crystal	symmetry	system	method	remark	result
gas-phase reaction Al(N(CH3)2)2(MeCp) → Al(N(CH3)2)2 + MeCp	-	-	ωB97M-V//PBE0-D3(BJ)	not checked against measurements	reaction enthalpy at 298 K 328.1 kJ/mol
the gas-phase dissociative ionization e⁻ + HfCl4(PH3) → HfCl4⁺ + PH3 + 2 e⁻	-	-	ωB97M-V//ωB97X-D3(BJ)	not checked against measurements	thermochemical threshold energy at 0 K 11.79 eV
4H-SiC	P63mc	Cl on C's site next to N on C's site, 4H polytype, charge +2, on the C site with 4 Si at 1.88 to 1.90 Å, atom: N with 3 Si at 1.75 to 1.78 Å, part of the defect	HSE06 ΔSCF on r²SCAN geometries	such values missed their lab check	core-level N 1s binding-energy shift (relative to N on C's site at charge +1) -1.48 eV
reaction SiH3N(C(CH3)(NCH3))(CH3)* → Me-amd* + SiH3* on Sc/Si-terminated ScSi(010) (axes c < a < b)	-	Me-amd: N,N'-dimethylacetamidinate	harmonic transition-state theory on rev-vdW-DF2	this method missed its lab check on barriers; the program warned about an electronic state; it probably has a faster way to split	log10 of the backward rate constant in s⁻¹ (300 °C, per site at unit coverages) 2.5
one Mn atom on free-standing monolayer 1T-HfSe2 with two Se vacancies, one in each face and as close as they can be	-	-	RPBE on r²SCAN+rVV10 geometries	the same calculation in r2SCAN+rVV10 missed its lab check; the top is a crossing of two electronic states; the empty opening is metastable	energy relative to the free atom (at the transition state for passing through) -1.13 eV; energy relative to an adatom on the pristine sheet (at the transition state for passing through) 0.68 eV
dissociative electron attachment to gas-phase TaF(NH2) forming NH2⁻ and TaF	-	-	B2GP-PLYP-D3(BJ)//ωB97X-D3(BJ)	not checked against measurements; a ground state's spin is unsure; spin-contaminated	thermochemical threshold energy at 0 K 3.92 eV
pair of neutral Tc and I atoms in vacuum	-	lowest electronic state found, relative to the separate atoms	scalar-relativistic ωB97M-V	not checked against measurements	interaction energy (2.4 Å apart) -2.671 eV
an extra Na atom in hydrogenated amorphous silicon carbonitride (SiCN:H) with 39% H	-	charge 0, mean over cells' lowest sites	r²SCAN+rVV10 on r²SCAN geometries	not checked against measurements; the glass is a bond-switching model; charge or spin leaves the guest in some cells; the glass settled further in some cells	solution energy (against bulk Na) 0.34 eV; solution energy (against a free Na atom) -0.79 eV
underdense amorphous InGaZnO4 of density 4.75 g/cm³	-	O atom (bonded to 2 In and 1 Ga; to 3 In and 1 Ga without the defect; 3.30 Å from the defect) at an O vacancy holding two H (charge +2; as one H on metal and a hydroxyl; the missing O was bonded to 2 In, 1 Ga and 1 Zn; nearest metals Zn at 2.0 Å, Ga at 2.1 Å, In at 2.6 Å, In at 2.7 Å and Ga at 3.3 Å)	r²SCAN	such values missed their lab check; a learned potential made the glass	quadrupole coupling C_Q of ¹⁷O 2.33 MHz; field-gradient asymmetry η 0.77
Pd2Si	P-62m, #189	antisite Si on the Pd sublattice, the 3g Pd site	r²SCAN	the crystal distorts easily, so it may depend on the cell; may depend on the cell's size	relaxation volume (180-site supercell) 3.7 Å³; distance from the defect atom to the nearest Pd atom 2.59 Å; displacement of the Si defect atom from the center of its site 0.14 Å; Bader charge of the Si defect atom 0.52 e
amorphous In-Zn oxide (In:Zn = 1:2)	-	O atom (bonded to 1 In and 3 Zn; 2.93 Å from the defect) (the higher in coupling of 2 such) at an O vacancy holding one H (charge -1; as H on metal; the missing O was bonded to 1 In and 3 Zn; nearest metals In at 1.9 Å, Zn at 1.9 Å, Zn at 2.3 Å, Zn at 2.4 Å and Zn at 3.6 Å)	HSE06 on r²SCAN geometries	such values missed their lab check; a learned potential made the glass; it may ionize in a larger cell; metals trap two of the electrons, and in HSE06 such forms are almost never as stable as charge +1	quadrupole coupling C_Q of ¹⁷O 2.46 MHz
the reaction CHNC* → CH* + CN* on Ru(10-11)	-	-	rev-vdW-DF2	-	N-C distance in the transition state (breaking bond) 1.83 Å; magnitude of the transition state's imaginary frequency (rigid slab) 465 cm-1; net Bader charge on the adsorbate in the transition state -1.05 e; zero-point correction to the forward barrier -0.05 eV
ferroelectric orthorhombic HfO2	-	Ta hopping between interstitial positions, path: the lowest for long-range travel along one line, charge +2	HSE06	depends on the cell's size; not checked against measurements	migration barrier 2.52 eV
the gas-phase ion-pair formation e⁻ + SiMe(OSiH3) → SiMe⁺ + SiH3O⁻ + e⁻	-	-	PBE0-D3(BJ)//ωB97X-D3(BJ)	not checked against measurements	thermochemical threshold energy at 0 K 9.21 eV
bare tungsten(110)	-	reaction [C4H10O3P]H* + HfCp(NMe2)3 → [C4H10O3P]Hf(C5H5)(NMe2)2* + HNMe2 (HfCp(NMe2)3 = (cyclopentadienyl)tris(dimethylamido)hafnium) at a full inhibitor layer of butylphosphonic acid (bound by BuPO3H2 → PC4H10O3* + ½ H2; 5.4 per nm²), 1.48 nm² cell, gas at 10 Pa	transition-state theory on rev-vdW-DF2//r²SCAN+rVV10	not checked against measurements; from a constrained structure, not a true saddle; with estimated vibrations	Arrhenius activation energy of the reaction from the adsorbed state (250 °C) 6.25 eV; log10 of the rate constant of the reaction from the adsorbed state in s⁻¹ (250 °C) -52.0; log10 of the reaction probability per collision (250 °C) -66.4
Ag	Fm-3m, #225	freestanding [111]-oriented nanowire, 1.31 nm in diameter,, 55 atoms per repeat	r²SCAN	this method missed its lab check on elements' work functions	work function 4.13 eV